Simulation summary

Formula; System; Theory; Remark; Result
freestanding (110)-oriented tetragonal Hf0.5Zr0.5O2 (P42/nmc) thin film with a thickness of 6 cation layers; 3.6 x 3.6 x 5.2 Å reference cell for hkl, interleaved Hf and Zr planes, top and bottom surfaces each with 1 NH3 adsorbed per 26 Å² cell; r2SCAN on r2SCAN+rVV10 geometries; "not checked against measurements; the bare film is only metastable; it may have no barrier to the lower form; only metastable"; adsorption energy per NH3 relative to the bare film (negative if favorable) -1.148 eV
unsupported 8-cation-layer (101) slab cleaved from ferroelectric o-ZrO2 (Pca21); spontaneous polarization along c, positive termination takes up 1 NH2⁻ and negative termination 1 H⁺, both per 37 Å²; PBEsol on r2SCAN+rVV10 geometries; "not checked against measurements; the bare film is only metastable"; reaction energy relative to the bare film per pair of charges added to the surfaces, with uptake of NH3 (negative if favorable) -2.307 eV